First-principles data

According to rev-vdW-DF2, the band of the Si-O stretch of O bonded to Hf and Si (mixed with the Hf-O stretch of O bonded to Hf and Si; one mode per cell) at the reacting site after the step O-HfI3* + H2O → O-HfI2(OH)* + HI (earlier: HfI4 binds at O-H and loses I as HI) on (101)-oriented alpha-cristobalite SiO₂ with 4.9 Q3 Si-OH surface sites per nm² (supercell cross-section 1.6 nm²) (remark: not checked against measurements; the product may have lower forms) has a surface-normal component of the infrared intensity per cell of 380 km/mol.
According to rev-vdW-DF2, the band of the antisymmetric Ti-Cl stretch of Cl bonded to Hf and Ti (mixed with the antisymmetric Hf-O stretch of OH bonded to two Hf; one mode per cell) at the reacting site after the step O-H* + TiCl4 → O-TiCl3* + HCl on hydroxyl-terminated monoclinic HfO₂(1̄11) with 2.3 terminal and 2.3 bridged OH per nm² (supercell cross-section 1.3 nm²) (remark: not checked against measurements; the product may have lower forms; less sure, as it couples to atoms that were held) has a surface-normal component of the infrared intensity per cell of 0.1 km/mol.